Calculated properties

Intact adsorbed HfCp(NMe2)3 on clean amorphous InGaZnO$_4$ surface (coverage = 0.86/nm2) was studied in r2SCAN on r2SCAN+rVV10 geometries (remark: one small patch, and a learned potential made the glass), where its adsorption-induced vacuum level shift ΔE$_{vac}$ (relative to the surface without adsorbate) equals -1.33 eV. Within r2SCAN on r2SCAN+rVV10 geometries, the adsorbed product of the step N-H* + Hf(NEtMe)4 → N-Hf(NEtMe)3* + HNEtMe on α-cristobalite SiO2(101) with 4.9 NH2 per nm² (coverage 0.61 per nm²) (remark: one of several forms of this termination; the surface is metastable, as it has a lower form; the product may have lower forms) is found to have an adsorption-induced vacuum level shift ΔE$_{vac}$ (relative to the surface without adsorbate) of 0.37 eV. Within r2SCAN on r2SCAN+rVV10 geometries, reacted HBr (split into Br (with no bond to the surface) and H (on O)) on amorphous Al$_2$O$_3$ surface with OH at an areal density of 7.2 nm⁻² (coverage = 0.90/nm2) (remark: one small patch, and a learned potential made the glass; the surface is metastable, as it has a lower form; other products may be lower) is found to have an adsorption-induced vacuum level shift ΔE$_{vac}$ (relative to the surface without adsorbate) of 0.04 eV. Intact adsorbed benzotriazole on amorphous HfO$_2$ surface with OH at an areal density of 6.7 nm⁻² (coverage = 0.84/nm2) was studied in r2SCAN on r2SCAN+rVV10 geometries (remark: one small patch, and a learned potential made the glass), where its adsorption-induced vacuum level shift ΔE$_{vac}$ (relative to the surface without adsorbate) equals -0.67 eV. Reacted MoO2Cl2 (split into Cl2MoO (on N) and O (on Si)) on Si(100)-(2×1), with one NH2 and one H on each dimer, and every NH2 on the same side of the row (coverage 0.85 per nm²) was studied in r2SCAN on r2SCAN+rVV10 geometries (remark: other products may be lower), where its adsorption-induced vacuum level shift ΔE$_{vac}$ (relative to the surface without adsorbate) equals 1.57 eV. The adsorbed product of the step N-H* + BCl3 → N-BCl2* + HCl on β-Si$_3$N$_4$(0001) (6.0 NH$_2$/nm², 6.0 NH/nm²) (coverage = 0.67/nm2) was studied in r2SCAN on r2SCAN+rVV10 geometries (remark: the product may have lower forms), where its adsorption-induced vacuum level shift ΔE$_{vac}$ (relative to the surface without adsorbate) equals 0.67 eV. The adsorbed product of the step O-H* + Zr(NMe2)4 → O-Zr(NMe2)3* + HNMe2 on hydroxylated m-ZrO$_2$(-111) at a bridging OH coverage of 4.5 nm⁻² (coverage = 0.75/nm2) was studied in r2SCAN on r2SCAN+rVV10 geometries (remark: the product may have lower forms), where its adsorption-induced vacuum level shift ΔE$_{vac}$ (relative to the surface without adsorbate) equals -0.30 eV.